DFT results

According to DFT (PBEsol), Ni3Ag3Sn2 (space group Pm) (+1% (001) biaxial strain) has a longest distance from Ag to its first shell of neighbours of 3.243 Å and a strain normal to the (001) plane of -0.964 %.
According to DFT (r2SCAN), Ag3CuAl8 (space group C222) has a longest distance from Ag to its first shell of neighbours of 2.802 Å.
At the DFT (PBE) level, AgTlTe (space group Pnma) (+1.6% biaxial strain in the (001) plane) shows a longest distance from Ag to its first shell of neighbours of 3.564 Å and a strain normal to the (001) plane of -2.245 %.
At the DFT (PBEsol) level, AgCuAl (space group Imm2) (external pressure of 3 GPa) shows a longest distance from Ag to its first shell of neighbours of 3.213 Å and a change in volume of -2.178 %.